crystal & space group & case & theory & remark & result \\
\hline
diamond (C) & - & nearest-neighbor $\mathrm{Be_{C}}$–$\mathrm{O_{C}}$ pair, charge -1, spin 1/2, about Cs symmetry, nucleus: C with 3 C at 1.48 to 1.49 Å, with the most spin & PBEsol on HSE06 geometries & - & A$_{iso}$(¹³C) 118 MHz; b(¹³C) (where A∥ = a + 2b) 71.4 MHz; site spin magnetisation (Voronoi-cell integration) 0.603 electrons \\
Ru(acac)2(CO)2 adsorbed on Ru(10-15) precovered with 1.2 acac per nm² & - & 1.69 nm² cell, acac: acetylacetonate & r²SCAN+rVV10//rev-vdW-DF2 & the same calculation in rev-vdW-DF2 missed its lab check on clean surfaces; an adsorbed state may be short-lived; it binds differently on the clean surface & coverage-induced change in adsorption energy from the clean surface (positive if weaker) 0.41 eV \\
diamond-cubic Ge & - & nearest-neighbor $\mathrm{Ga_{Ge}}$–$\mathrm{N_{Ge}}$ pair, at the measured lattice, charge -1, spin 1/2, about C3v symmetry, nucleus: Ga with 1 N at 2.14 Å and 3 Ge at 2.48 Å, part of the defect, 3.4 Å from the atom with the most spin & HSE06 & the cell is far too small for this state; sensitive to the k-mesh; rough, as it's sensitive to the k-mesh; the isotropic part lacks core polarization & smallest-magnitude principal value of the ⁶⁹Ga hyperfine tensor -5.34 MHz; ⁶⁹Ga A-tensor eigenvalue of intermediate magnitude -23.4 MHz; ⁶⁹Ga principal hyperfine coupling constant (largest in magnitude) -23.4 MHz \\
PtAl$_2$ & Fm-3m & vanadium incorporated on the platinum sublattice, rich limits set by the pure elements or spontaneous vacancies, ignoring other compounds & r2SCAN & not checked against measurements & defect formation energy of dissolved V, Pt-rich chemical potentials, bulk V reference 4.51 eV; defect formation energy of dissolved V, Al-rich chemical potentials, bulk V reference 1.61 eV \\
adsorbed OH on Ir(111) with preadsorbed PF$_3$ at 2.9 per nm² & - & 1.03 nm² cell & rev-vdW-DF2 & - & total net Bader charge summed over the adsorbate atoms -0.39 e; adsorption-induced work function change -0.09 eV; upper end of the adsorbate's harmonic vibrational spectrum 3550 cm-1 \\
interstitial O near the interface of Al2O3 on Al0.25Ga0.75N(0001) & - & 5.9 Å into the Al0.25Ga0.75N from interface 1, the Ga face, (0001), of Al0.25Ga0.75N against Al2O3, bonded to 1 Al + 3 Ga at charge +2, bonded to 1 Al + 2 Ga at charge -2 & r2SCAN & one site in one model; shallow levels aren't counted; includes a wider rearrangement of the stack; the defect moves or rebonds away from this site; its depth differs with its charge & stable defect charge at E$_F$ − E$_V$ = 0, with E$_V$ that of Al$_{0.25}$Ga$_{0.75}$N 2 e; stable charge state for the Fermi level at the Al$_{0.25}$Ga$_{0.75}$N conduction band minimum -2 e \\
amorphous 5:1:6 indium-gallium-zinc oxide & - & O atom (neighbours Zn at 1.96 Å (which has 4 O), Zn at 2.00 Å (4 O), In at 2.14 Å (5 O), In at 2.35 Å (6 O)), defect-free, quenched sample 5, 1 eV broadening, energy scale calibrated to ZnO's measured peak & LAK with a full core hole on r²SCAN geometries & not checked against measurements; a learned potential made the glass & absolute height of the 1st of 2 peaks in the oxygen K-edge absorption spectrum 0.96 Mb; absolute height of the 2nd of 2 peaks in the oxygen K-edge absorption spectrum 0.93 Mb \\
α-Al$_2$O$_3$ & R-3c & nearest-neighbor $\mathrm{Y_{Al}}$–$\mathrm{Zn_{Al}}$ pair, charge +2, spin 3/2, about C1 symmetry, nucleus: O with 3 Al at 1.90 to 1.96 Å, 2.81 Å from the atom with the most spin & HSE06 & the ground state is unsure & ¹⁷O isotropic hyperfine coupling constant -17.2 MHz; ¹⁷O dipolar hyperfine coupling T (A∥ = a$_{iso}$ + 2T) -36.6 MHz; C$_Q$(¹⁷O) -11.0 MHz; EFG asymmetry (V$_{xx}$ − V$_{yy}$)/V$_{zz}$ 0.20; site spin magnetisation (Voronoi-cell integration) 0.686 electrons; l = 0 projected spin population in the atom's PAW sphere 0.011 electrons \\